Simulation summary

| crystal | symmetry | functional | result |
|---|---|---|---|
| Ga₆Ir₅ | Immm | r²SCAN | iridium 5d density of states at the Fermi energy per eV per iridium atom 0.35; gallium 4s density of states at the Fermi energy per eV per gallium atom 0.049; gallium 4p density of states at the Fermi energy per eV per gallium atom 0.16 |
| AlC₂GeV₄ | P-6m2 | r²SCAN | vanadium 3d density of states at the Fermi energy per eV per vanadium atom 0.74; aluminum 3p density of states at the Fermi energy per eV per aluminum atom 0.066; germanium 4s density of states at the Fermi energy per eV per germanium atom 0.003; germanium 4p density of states at the Fermi energy per eV per germanium atom 0.17; carbon 2p density of states at the Fermi energy per eV per carbon atom 0.035 |
| La2RhGe | P21/m | r²SCAN | lanthanum 5d density of states at the Fermi energy per eV per lanthanum atom 0.60; lanthanum 4f density of states at the Fermi energy per eV per lanthanum atom 0.065; rhodium 4d density of states at the Fermi energy per eV per rhodium atom 0.27; germanium 4s density of states at the Fermi energy per eV per germanium atom 0.023; germanium 4p density of states at the Fermi energy per eV per germanium atom 0.40 |
| MnRh6Cu | P4/mmm | r²SCAN | manganese 3d density of states at the Fermi energy per eV per manganese atom 0.71; rhodium 4d density of states at the Fermi energy per eV per rhodium atom 1.48; copper 3d density of states at the Fermi energy per eV per copper atom 0.47 |